First-principles data

Q: What does PBEsol give for SrGdF₅ (space group P4/mmm, No. 123)?
A: The ΔE_f is -4.00 eV atom⁻¹.

Task: estimate the MS2 result for Li₂SiSeO₆ (space group R3, No. 146).
Answer: ΔE_f -1.75 eV atom⁻¹

Q: What does SevenNet-0 (machine-learned potential) give for Y5Ti3N8 (space group I4/mmm) (C2/m order with 58% unlike pairs)?
A: The ΔE_f is -1.56 eV atom⁻¹.

Q: What does r²SCAN+D3(BJ) give for Ba2IrO4 (space group I4/mmm)?
A: The ΔE_f is -2.17 eV atom⁻¹.